We ran harmonic transition-state theory on r²SCAN+rVV10//rev-vdW-DF2 on the reaction Ru(CH2CHCHCH2)(PhEt)* → Ru(CH2CHCCH2)(PhEt)* + H* on Ru(10-15) precovered with 1.2 PhEt per nm² (1.69 nm² cell, PhEt: ethylbenzene) (remark: the same calculation in rev-vdW-DF2 missed its lab check on clean surfaces' barriers; may be too fast, as any rise to the separated fragments isn't counted) and found that its log10 of the reaction probability per collision from the gas (300 °C, if the layer doesn't block it) is 0.0.